Simulation summary

Cu₅Zn₂Al, (100)-oriented film, film thickness ca. 7 Å, Miller indices {110} referred to the underlying tetragonal lattice
functional: DFT (PBEsol)
work function: 4.5 eV

(1 1 0) Cs₂TaBr₆ surface (Fm3̄m, #225), 11.3 Å slab
functional: hybrid DFT (HSE06)
work function: 3.8 eV

(0 1 0) Ir₃Zn₂Ga surface (Cmmm, #65), 12.7 Å slab
functional: DFT (PBEsol)
work function: 5.1 eV

(0001) Au₇Ag₂ surface (P3̄1m, #162), 14.2 Å slab
functional: DFT (r2SCAN)
remark: doubtful
work function: 5.1 eV

MnCo₂Se₆ (C2/m, #12), 2D form, thickness 1 layer
functional: MS-B86bl
work function: 5.5 eV

(1 1 0) AuSn₄Sb₂ surface (C2/m, #12), 7.9 Å slab
functional: DFT (r2SCAN)
work function: 4.6 eV

CaScTaIr₂, (100)-oriented film, around 9 Å in thickness
functional: DFT (PBEsol)
work function: 3.5 eV

(1 0 0) RhPt₂Zn surface (I4/mmm, #139), 3.8 Å slab
functional: WC
work function: 5.2 eV

(1 1 0) Ag₄Zn₅Al surface (P4/mmm, #123), 7.9 Å slab
functional: DFT (PBEsol)
work function: 4.4 eV

(101̄0) Y₂RhGa₃ surface (P6₃/mmc, #194), 14.2 Å slab
functional: vdW-DF-C09
work function: 2.7 eV

(0 1 0) Co₆GaAl₅ surface (Cmmm, #65), 18.0 Å slab
functional: hybrid DFT (HSE06)
work function: 4.8 eV

TaNiGe (Pnma), (010) surface, 7.5 Å film
functional: DFT (PBEsol)
work function: 4.7 eV

(0 1 0) Ti₆CoCu₅ surface (Cmm2, #35), 6.5 Å slab
functional: hybrid DFT (HSE06)
work function: 4.3 eV

(1 0 1) MgZr surface (P4/nmm, #129), 8.7 Å slab
functional: rev-vdW-DF2
work function: 3.7 eV

Mg₃Pt₇, (100)-oriented film, ~14 Å thick ({110} of the parent cubic lattice)
functional: hybrid DFT (HSE06)
work function: 4.1 eV

(1 0 0) Ag₂Cu₅ surface (I4/mmm, #139), 6.9 Å slab
functional: DFT (PBEsol)
work function: 4.4 eV